DFT results

Compound & Symmetry & Case & experiment & Theory & Remark & Electron effective mass [m_e] \\
\hline
cubic GaN & - & - & electron mass = 0.15 m_e (zincblende, band edge) & PBEsol & - & 0.16 \\
Hf2SnS3Se3 & - & 2D slab, both in-plane lattice constants changed by +3% & - & GLLB-SC & - & 0.45 \\
ZnSiN2 & P3m1 & under uniaxial strain of +2% in the [0001] direction & - & LDA & - & 0.26 \\
SrZnO2 & Pnma & - & - & r²SCAN+D4 & - & 0.34 \\
Ga3AlAs4 & Pm & shear strain of +3% between the [001] and [100] directions & - & SCAN & - & 0.05 \\
tetragonal BaO2 & I4/mmm & shear strain of +3.6% between the [001] and [100] directions & - & PBE & - & 0.59 \\
LiLu4ScS8 & F-43m & - & - & PBEsol & - & 0.53 \\
SrPbHf2O6 & I-42m & - & - & PBEsol & doubtful & 0.45 \\
ScLuO3 & P-3m1 & - & - & PBE & - & 1.18 \\
Li2TaNbO6 & R3 & - & - & PBE & doubtful & 1.40 \\
GeSi3 & P3m1 & pressure: 0.5 GPa & - & TPSS & - & 0.28 \\
AgCuBr2 & P3m1 & - & - & PBE & - & 0.14 \\
Na2SO & P31m & - & - & mBJ & - & 0.70 \\
InGa3O6 & Cm & (010) plane strained biaxially by +2% & - & PBEsol & - & 0.20 \\
Ga2AlAs3 & Imm2 & - & - & GLLB-SC & - & 0.08 \\
AgMg2GaSe4 & Pmn21 & +3.6% biaxial strain in the (010) plane & - & PBEsol & - & 0.13 \\